| formula | space group | system | theory | minimum H-Zr distance [Å] | minimum H-Si distance [Å] | distance from H to the nearest ideal Si lattice site (vacant) [Å] |
|---|---|---|---|---|---|---|
| orthorhombic zirconium disilicide | Cmcm, no. 63 | H bound to the Si vacancy, lowest-energy Si site, H coordinated by 2 Zr and 2 Si | r²SCAN | 2.03 | 2.63 | 1.00 |